Computed values

[DFT-r2SCAN] ScBS2O (space group Cc) (remark: doubtful: the cell and its end members may not have kept one structure): excess enthalpy over a mechanical mixture of R-3c ScBO3 and R-3c ScBS3 = 17.66 meV atom⁻¹